First-principles data

a-In-Ga-O (cation ratio In:Ga = 1:5), O atom (bonded to 3 Ga; 3.84 Å from the defect) at an O vacancy (charge 0; the missing O was bonded to 1 In and 2 Ga; nearest metals Ga at 1.5 Å, In at 1.8 Å, Ga at 2.3 Å, Ga at 3.2 Å and Ga at 3.4 Å)
functional: HSE06 on r2SCAN geometries
remark: such values missed their lab check; a learned potential made the glass
¹⁷O quadrupolar coupling constant C_Q: 6.85 MHz

amorphous mixed oxide of indium, gallium and zinc in the atomic proportions 3:2:1, O atom (bonded to 2 In and 1 Ga; 3.98 Å from the defect) at an O vacancy (charge +2; the missing O was bonded to 1 In, 2 Ga and 1 Zn; nearest metals Zn at 2.4 Å, Ga at 2.5 Å, In at 2.8 Å, Ga at 2.9 Å and Ga at 3.5 Å)
functional: r2SCAN meta-GGA
remark: such values missed their lab check; a learned potential made the glass
¹⁷O quadrupolar coupling constant C_Q: 2.13 MHz
EFG tensor asymmetry: 0.51

amorphous mixed oxide of indium, gallium and zinc in the atomic proportions 2:3:1, O atom (bonded to 2 In and 1 Ga; to 2 In, 1 Ga and 1 Zn without the defect; 3.23 Å from the defect) at an O vacancy with one H 3.4 Å away (charge -1; as H on metal; the missing O was bonded to 2 In, 1 Ga and 1 Zn; the metals nearest to the vacant site are In at 1.5 Å, In at 1.8 Å, In at 2.6 Å, In at 2.8 Å and Ga at 3.4 Å)
functional: HSE06 on r2SCAN geometries
remark: such values missed their lab check; a learned potential made the glass; metals trap two of the electrons, and in HSE06 such forms are almost never as stable as charge +1
¹⁷O quadrupolar coupling constant C_Q: 4.33 MHz

amorphous mixed oxide of indium, gallium and zinc in the atomic proportions 3:1:2, O atom (bonded to 2 In and 2 Zn; 2.92 Å from the defect) at an O vacancy holding one H (charge -1; as H on metal; the missing O was bonded to 3 In; nearest metals In at 1.9 Å, In at 2.2 Å, In at 2.2 Å, Zn at 3.5 Å and Zn at 3.5 Å)
functional: LAK on r2SCAN geometries
remark: such values missed their lab check; a learned potential made the glass; it may ionize in a larger cell; metals trap two of the electrons, and in HSE06 such forms are almost never as stable as charge +1; includes a lasting rearrangement of the glass; the sign means little, as η is near 1
¹⁷O quadrupolar coupling constant C_Q: 2.29 MHz

a-In-Ga-O (cation ratio In:Ga = 1:2), O atom (bonded to 1 In and 2 Ga; 3.77 Å from the defect) at an O vacancy with one H 4.3 Å away (charge +1; as H on metal; the missing O was bonded to 1 In and 2 Ga; the metals nearest to the vacant site are Ga at 1.9 Å, In at 2.0 Å, Ga at 2.3 Å, In at 2.9 Å and Ga at 3.5 Å)
functional: HSE06 on r2SCAN geometries
remark: such values missed their lab check; a learned potential made the glass
¹⁷O quadrupolar coupling constant C_Q: 4.22 MHz

amorphous mixed oxide of indium, gallium and zinc in the atomic proportions 10:1:1, O atom (bonded to 3 In; 3.08 Å from the defect) at interstitial H (charge +1; as a hydroxyl; nearest metals In at 2.5 Å, In at 2.6 Å, In at 2.6 Å, In at 2.7 Å and In at 3.2 Å)
functional: HSE06 on r2SCAN geometries
remark: such values missed their lab check; a learned potential made the glass
¹⁷O quadrupolar coupling constant C_Q: 4.90 MHz

a-Ga-Zn-O (cation ratio Ga:Zn = 2:1), O atom (bonded to 3 Ga at 1.83 to 1.94 Å), no defects, quench #6
functional: LAK on r2SCAN geometries
remark: such values missed their lab check; a learned potential made the glass
¹⁷O quadrupolar coupling constant C_Q: 5.86 MHz

amorphous form of Ga2O3, O atom (bonded to 3 Ga; 3.68 Å from the defect) (the higher in coupling of 2 such) at an O vacancy holding two H (charge 0; as two H on metals; the missing O was bonded to 3 Ga; nearest metals Ga at 1.9 Å, Ga at 2.2 Å, Ga at 2.6 Å, Ga at 2.7 Å and Ga at 2.9 Å)
functional: HSE06 on r2SCAN geometries
remark: such values missed their lab check; a learned potential made the glass
¹⁷O quadrupolar coupling constant C_Q: 7.24 MHz

amorphous mixed oxide of indium, gallium and zinc in the atomic proportions 3:1:1, O atom (bonded to 2 In and 1 Ga; 2.77 Å from the defect) at an O vacancy holding two H (charge 0; as two H on metals; the missing O was bonded to 2 In and 1 Ga; nearest metals In at 1.8 Å, Ga at 2.0 Å, In at 2.9 Å, Zn at 3.1 Å and In at 3.3 Å)
functional: r2SCAN meta-GGA
remark: such values missed their lab check; a learned potential made the glass; includes a lasting rearrangement of the glass
¹⁷O quadrupolar coupling constant C_Q: 6.01 MHz
EFG tensor asymmetry: 0.02

amorphous In-Ga-Zn oxide (In:Ga:Zn = 1:3:6), O atom (bonded to 2 Ga and 1 Zn; 2.87 Å from the defect) (the lower in coupling of 2 such) at an O vacancy holding one H (charge +1; as H on metal; the missing O was bonded to 1 Ga and 3 Zn; nearest metals Ga at 1.8 Å, Zn at 2.0 Å, Zn at 2.3 Å, Zn at 2.8 Å and Ga at 3.4 Å)
functional: HSE06 on r2SCAN geometries
remark: such values missed their lab check; a learned potential made the glass
¹⁷O quadrupolar coupling constant C_Q: 5.07 MHz

a-In-Zn-O (cation ratio In:Zn = 1:2), O atom (bonded to 2 In and 2 Zn at 1.99 to 2.22 Å), no defects, quench #5
functional: LAK on r2SCAN geometries
remark: such values missed their lab check; a learned potential made the glass
¹⁷O quadrupolar coupling constant C_Q: 2.54 MHz

a-In-Ga-O (cation ratio In:Ga = 1:1), O atom (bonded to 4 In; to 5 In without the defect; 3.68 Å from the defect) at an O vacancy holding one H (charge -1; as H on metal; the missing O was bonded to 3 In and 1 Ga; nearest metals Ga at 1.9 Å, In at 2.4 Å, In at 2.6 Å, In at 2.7 Å and In at 3.1 Å)
functional: HSE06 on r2SCAN geometries
remark: such values missed their lab check; a learned potential made the glass; it may ionize in a larger cell; metals trap two of the electrons, and in HSE06 such forms are almost never as stable as charge +1; includes a lasting rearrangement of the glass
¹⁷O quadrupolar coupling constant C_Q: 1.79 MHz